DFT results

trigonal CoIrAsO₆ in P-31c; r2SCAN+U; magnitude of the As quadrupole coupling constant: 20.5 MHz; highest zero-field quadrupole resonance frequency of the As nuclei: 10.3 MHz; principal component of the electric field gradient at the oxygen site: -10.1 ×10²¹ V/m²; O-site field-gradient asymmetry parameter: 0.45; magnitude of the O quadrupole coupling constant: 6.25 MHz; highest zero-field quadrupole resonance frequency of the O nuclei: 1.81 MHz
monoclinic C₁₈H₁₄N₂O₄Zn in C2/c; r2SCAN+rVV10; magnitude of the Zn quadrupole coupling constant: 9.09 MHz; highest zero-field quadrupole resonance frequency of the Zn nuclei: 2.72 MHz
triclinic C₁₈H₂₄N₂O₁₀S₂ in P-1; r2SCAN+rVV10; magnitude of the S quadrupole coupling constant: 1.13 MHz; highest zero-field quadrupole resonance frequency of the S nuclei: 0.600 MHz
monoclinic P₂NHF₄ in P2₁/c; r2SCAN+rVV10; magnitude of the H quadrupole coupling constant: 0.235 MHz; highest zero-field quadrupole resonance frequency of the H nuclei: 0.184 MHz
C17H14ClFN2O in P-1; r2SCAN+rVV10; magnitude of the Cl quadrupole coupling constant: 67.4 MHz; highest zero-field quadrupole resonance frequency of the Cl nuclei: 33.8 MHz; principal component of the electric field gradient at the fluorine site: 27.2 ×10²¹ V/m²; F-site field-gradient asymmetry parameter: 0.20
ScZr2NbO in P4/mmm; r2SCAN; magnitude of the Zr quadrupole coupling constant: 10.4 MHz; highest zero-field quadrupole resonance frequency of the Zr nuclei: 3.11 MHz; principal component of the electric field gradient at the niobium site: 2.24 ×10²¹ V/m²; Nb-site field-gradient asymmetry parameter: 0.00; magnitude of the Nb quadrupole coupling constant: 17.4 MHz; highest zero-field quadrupole resonance frequency of the Nb nuclei: 2.89 MHz
Sr2Ta2O7 in C2/m; r2SCAN; magnitude of the Ta quadrupole coupling constant: 1381 MHz; highest zero-field quadrupole resonance frequency of the Ta nuclei: 295 MHz
Cs2NbCl6 in Fm-3m; r2SCAN+rVV10; magnitude of the Nb quadrupole coupling constant: 113 MHz; highest zero-field quadrupole resonance frequency of the Nb nuclei: 18.8 MHz; principal component of the electric field gradient at the chlorine site: 7.03 ×10²¹ V/m²; Cl-site field-gradient asymmetry parameter: 0.45; magnitude of the Cl quadrupole coupling constant: 13.9 MHz; highest zero-field quadrupole resonance frequency of the Cl nuclei: 7.18 MHz
beta1-NiZn in P4/mmm; r2SCAN; magnitude of the Zn quadrupole coupling constant: 3.86 MHz; highest zero-field quadrupole resonance frequency of the Zn nuclei: 1.16 MHz
monoclinic SrGaOsO₅ in C2/c; r2SCAN; magnitude of the Ga quadrupole coupling constant: 10.1 MHz; highest zero-field quadrupole resonance frequency of the Ga nuclei: 5.06 MHz
orthorhombic Ca₂InGaS₅ in Cmc2₁; r2SCAN; magnitude of the Ga quadrupole coupling constant: 16.6 MHz; highest zero-field quadrupole resonance frequency of the Ga nuclei: 8.86 MHz
orthorhombic MgZnSe₂ in Pna2₁; r2SCAN+rVV10; magnitude of the Zn quadrupole coupling constant: 0.370 MHz; highest zero-field quadrupole resonance frequency of the Zn nuclei: 0.107 MHz